N on O's site near the interface of amorphous SiO2 on amorphous InGaZnO4, 3.0 Å into the amorphous InGaZnO4 from interface 1 / TASK (remark: one site in one model; shallow levels aren't counted; includes a wider rearrangement of the stack) / stable charge state at the VBM of amorphous InGaZnO4 5 e / q at EF = E_CBM of amorphous InGaZnO4 -1 e
an O vacancy with added N near the interface of amorphous Al2O3 on amorphous InGaZnO4, 1.5 Å into the amorphous InGaZnO4 from interface 1 / HISS (remark: one site in one model; shallow levels aren't counted; the passivant doesn't stay bonded at the defect; the defect moves or rebonds away from this site; a nearby site is lower; a lower state of another sort isn't counted; includes a wider rearrangement of the stack; a more oxidized form may be more stable; its depth differs with its charge) / stable charge state at the VBM of amorphous InGaZnO4 5 e